formula, space group, method, remark, formation energy [eV/atom]
TaAuAgLiTe4, "P222, #16", PET-OMAD-S (machine-learned potential), -, -0.30
Pb4CdS5, "I4/mmm, #139", DFT-r2SCAN, -, -0.68
Zr2As2Te, "Immm, #71", PET-OMat-S (machine-learned potential), -, -0.82
TiMgInCl6, "P312, #149", optB86b-vdW, doubtful: it includes the strain energy of another functional's geometry, -1.70
C5H8Cl8Nb2O5, "P21/c, #14", r2SCAN+D3(BJ), -, -1.06
Hg2Cu2Mg3P4, "P-3m1, #164", DFT-r2SCAN, -, -0.23
Ti2PbBaO6, "Cm, #8", DFT-PBEsol, doubtful: it relaxed to a cell whose proportions differ from the given one's by over 8%, -2.77
C6H9BF3NO, P21/c, r2SCAN+D3(BJ), -, -0.81